InGa₅B₂N₈ in R3m; MACE-MPA-0 (machine-learned potential); elastic constant C11 177.3 GPa; elastic constant C12 237.6 GPa; elastic constant C13 80.28 GPa; elastic constant C33 413.0 GPa; elastic constant C44 62.38 GPa
CsNaSeF₆ in P312; PET-MAD-S 1.6+D3(BJ) (machine-learned potential); elastic constant C11 33.27 GPa; elastic constant C12 23.91 GPa; elastic constant C13 16.81 GPa; elastic constant C33 32.33 GPa; elastic constant C44 9.05 GPa
Tl₂MgF₄ in I4/mmm; PET-MAD-S 1.6 (machine-learned potential); elastic constant C11 91.89 GPa; elastic constant C12 33.19 GPa; elastic constant C13 26.65 GPa; elastic constant C33 52.39 GPa; elastic constant C44 -1.46 GPa
LaYGeMoO₈ in I-4; LC-ωPBE (remark: doubtful: the cell is unstable against strain in DFT); elastic constant C11 235.7 GPa; elastic constant C12 136.7 GPa; elastic constant C13 90.61 GPa; elastic constant C33 209.2 GPa; elastic constant C44 38.62 GPa
LiSnAs in P63mc; PET-OMAD-S (machine-learned potential) (remark: doubtful: it relaxed to a cell whose proportions differ from the given one's by over 8%); elastic constant C11 65.00 GPa; elastic constant C12 80.72 GPa; elastic constant C13 9.50 GPa; elastic constant C33 61.55 GPa; elastic constant C44 11.18 GPa
YCr₂SiP in I4mm; MACE-MPA-0 (machine-learned potential) (remark: not the ground state); elastic constant C11 135.1 GPa; elastic constant C12 63.67 GPa; elastic constant C13 73.34 GPa; elastic constant C33 161.1 GPa; elastic constant C44 -8.05 GPa
Zr₆GaGe in P-6m2; DFT-PBEsol (remark: doubtful: the cell is unstable against strain in DFT); elastic constant C11 108.4 GPa; elastic constant C12 154.4 GPa; elastic constant C13 72.16 GPa; elastic constant C33 196.2 GPa; elastic constant C44 46.58 GPa
Ba2Cd4P2SbAs in I4mm; SevenNet-l3i5 (machine-learned potential); elastic constant C11 50.56 GPa; elastic constant C12 23.26 GPa; elastic constant C13 21.19 GPa; elastic constant C33 43.33 GPa; elastic constant C44 -0.91 GPa
AlScIrPt in F-43m; DFT-PBEsol (remark: doubtful: the cell is unstable against strain in DFT); elastic constant C11 130.1 GPa; elastic constant C12 221.6 GPa; elastic constant C44 86.63 GPa
VMnIn₂ in F-43m; DFT-HSE06 (remark: doubtful: the cell is unstable against strain in DFT); elastic constant C11 -59.18 GPa; elastic constant C12 109.6 GPa; elastic constant C44 -2.65 GPa
KBrI2 in P63/mmc; PET-MAD-S 1.6 (machine-learned potential); elastic constant C11 5.67 GPa; elastic constant C12 5.50 GPa; elastic constant C13 7.96 GPa; elastic constant C33 23.75 GPa; elastic constant C44 -0.06 GPa
Nb3Ru4Mo in P4/mmm; PET-OMat-S (machine-learned potential) (remark: doubtful: the cell is unstable against strain in DFT); elastic constant C11 179.1 GPa; elastic constant C12 316.3 GPa; elastic constant C13 182.1 GPa; elastic constant C33 339.2 GPa; elastic constant C44 62.31 GPa
AgCuSb in F-43m; PET-OMAD-S (machine-learned potential); elastic constant C11 80.27 GPa; elastic constant C12 97.95 GPa; elastic constant C44 -6.57 GPa
TiPtGe in P-6m2; SevenNet-l3i5 (machine-learned potential); elastic constant C11 146.4 GPa; elastic constant C12 268.9 GPa; elastic constant C13 97.94 GPa; elastic constant C33 158.5 GPa; elastic constant C44 34.83 GPa
NiAgSn in I4/mmm; MACE-MPA-0 (machine-learned potential); elastic constant C11 108.5 GPa; elastic constant C12 51.03 GPa; elastic constant C13 59.66 GPa; elastic constant C33 142.3 GPa; elastic constant C44 -3.14 GPa
rubidium hexafluorotungstate(V) (RbWF₆) in R-3; DFT-HSE06 (remark: doubtful: the run may have ended in a false, metastable or unconverged electronic or spin state); elastic constant C11 -36.00 GPa; elastic constant C12 57.59 GPa; elastic constant C13 3.81 GPa; elastic constant C33 15.70 GPa; elastic constant C44 -36.30 GPa
HfRu₂Sb₂ in I4/mmm; PET-MAD-S 1.6 (machine-learned potential); elastic constant C11 161.4 GPa; elastic constant C12 196.5 GPa; elastic constant C13 104.6 GPa; elastic constant C33 266.6 GPa; elastic constant C44 -10.29 GPa
AuCu₂Sn in P3m1; PET-OMat-S (machine-learned potential); elastic constant C11 83.53 GPa; elastic constant C12 90.60 GPa; elastic constant C13 81.47 GPa; elastic constant C33 127.2 GPa; elastic constant C44 -4.14 GPa
SrCAs₂ in R-3m; PET-OMAD-S (machine-learned potential); elastic constant C11 29.94 GPa; elastic constant C12 24.74 GPa; elastic constant C13 23.90 GPa; elastic constant C33 42.93 GPa; elastic constant C44 -0.78 GPa
Sn₄As₇N in R3; PET-OMat-S (machine-learned potential) (remark: doubtful: the cell is unstable against strain in DFT); elastic constant C11 66.52 GPa; elastic constant C12 41.70 GPa; elastic constant C13 29.73 GPa; elastic constant C33 83.91 GPa; elastic constant C44 1.53 GPa
Sr₂RuBO₆ in Fm-3m; DFT-PBEsol (remark: not the ground state; doubtful); elastic constant C11 108.9 GPa; elastic constant C12 245.9 GPa; elastic constant C44 140.3 GPa
KAuH₃ in I4/mmm; PET-MAD-S 1.6 (machine-learned potential); elastic constant C11 42.23 GPa; elastic constant C12 6.61 GPa; elastic constant C13 14.39 GPa; elastic constant C33 48.31 GPa; elastic constant C44 18.33 GPa
Zr₃Te in P4/mmm; DFT-PBEsol (remark: doubtful: the cell is unstable against strain in DFT); elastic constant C11 82.34 GPa; elastic constant C12 119.7 GPa; elastic constant C13 48.58 GPa; elastic constant C33 152.7 GPa; elastic constant C44 -16.06 GPa
TaAu2 in I4/mmm; HISS (remark: doubtful: the cell is unstable against strain in DFT); elastic constant C11 182.2 GPa; elastic constant C12 248.3 GPa; elastic constant C13 210.3 GPa; elastic constant C33 191.9 GPa; elastic constant C44 95.97 GPa
calcium zirconate (CaZrO₃) in R-3c; rigid-ion Morse (force field); elastic constant C11 336.5 GPa; elastic constant C12 156.0 GPa; elastic constant C13 123.4 GPa; elastic constant C33 234.7 GPa; elastic constant C44 -185.3 GPa
LiYS2 in P-3m1; SevenNet-0 (machine-learned potential); elastic constant C11 93.62 GPa; elastic constant C12 33.14 GPa; elastic constant C13 12.73 GPa; elastic constant C33 85.22 GPa; elastic constant C44 1.67 GPa
Ba₈Ni₃Pt in R-3m; SevenNet-0 (machine-learned potential); elastic constant C11 22.25 GPa; elastic constant C12 6.56 GPa; elastic constant C13 0.04 GPa; elastic constant C33 0.00 GPa; elastic constant C44 -0.03 GPa; highest zone-centre vibration of the computed cell 102.5 cm⁻¹
MgNi₃Ag₂ in P-3m1; EAM (force field); elastic constant C11 178.9 GPa; elastic constant C12 93.41 GPa; elastic constant C13 59.54 GPa; elastic constant C33 127.2 GPa; elastic constant C44 14.58 GPa
KNa₂VSe₄ in I-42m; DFT-PBEsol (remark: doubtful: the cell is unstable against strain in DFT); elastic constant C11 40.98 GPa; elastic constant C12 15.85 GPa; elastic constant C13 12.14 GPa; elastic constant C33 23.25 GPa; elastic constant C44 3.77 GPa
Pt3In2S2 in R-3m; DFT-PBEsol (remark: doubtful: the cell is unstable against strain in DFT); elastic constant C11 90.79 GPa; elastic constant C12 96.82 GPa; elastic constant C13 69.05 GPa; elastic constant C33 164.9 GPa; elastic constant C44 31.82 GPa
Mg₂AsH in R-3m; DFT (LDA) (remark: doubtful: the cell is unstable against strain in DFT); elastic constant C11 86.80 GPa; elastic constant C12 66.34 GPa; elastic constant C13 56.13 GPa; elastic constant C33 69.19 GPa; elastic constant C44 64.00 GPa
Ti5Mo4Al in P4/mmm; MACE-MPA-0 (machine-learned potential); elastic constant C11 207.6 GPa; elastic constant C12 99.09 GPa; elastic constant C13 107.4 GPa; elastic constant C33 157.9 GPa; elastic constant C44 -0.40 GPa